Formula & Space group & Theory & Result \\
\hline
Sc5Mg2Ir2In & P4/mbm & r2SCAN meta-GGA & 3d-projected electron count per Sc site in the occupied bands 1.9; occupied Sc 3d band centre relative to EF -1.85 eV; 5d-projected electron count per Ir site in the occupied bands 8.2; occupied Ir 5d band centre relative to EF -2.89 eV; 5s-projected electron count per In site in the occupied bands 1.3; occupied In 5s band centre relative to EF -5.74 eV \\
Ba6Cu11F34 & P-1 & r2SCAN meta-GGA & Cu–F nearest-neighbor distance 1.86 angstrom; Ba–F nearest-neighbor distance 2.64 angstrom \\
Li4AsF & Cmc21 & r2SCAN meta-GGA & electron m* (∥ c) 0.39 mₑ; electron mass parallel to the a-axis 0.47 mₑ; electron effective mass me* along the b direction 1.2 mₑ \\
TiCoNiSi & F-43m & r2SCAN meta-GGA & Co–Si nearest-neighbor distance 2.49 angstrom; Ti–Co nearest-neighbor distance 2.49 angstrom; Ti–Ni nearest-neighbor distance 2.49 angstrom \\
BaMg3Cu & Pm-3m & r2SCAN meta-GGA & elastic constant C11 89.5 GPa; elastic constant C12 4.9 GPa; elastic constant C44 15.7 GPa \\
manganese(IV) carbonate & R-3 & r2SCAN+U+rVV10 & electron effective mass mn* (density of states) 16 mₑ; effective density of states in the conduction band at 300 K 1.7e+21 cm^-3; ΔE to next CB (same spin) 0.00 eV; separation between Ec↑ and Ec↓ 0.74 eV; mh* 3.1 mₑ; hole DOS effective mass 9.3 mₑ \\
LaRhIrSnP & P4/nmm & HSE06 hybrid DFT & calculated band gap including spin-orbit coupling 0.00 eV \\
C14 ScFe2 & - & r2SCAN meta-GGA & real permittivity ε′ at 633 nm 0.04; imaginary part of the dielectric constant at a wavelength of 633 nm 24 \\